First-principles data

r2SCAN run on 4H-SiC(0001), with one H on each top Si atom, recoil ejection of C from the surface, kick along the outward normal to the C atom, which has 4 C-Si bonds to the surface and lies 2.10 Å below the highest atom, 0.98 nm² cell at 0 K (remark: Bader's method divides the host's own bonds unreliably) finished: Bader charge on the kicked C atom before the kick = -2.73 e, average Bader charge on the bonded Si neighbours prior to recoil = 2.70 e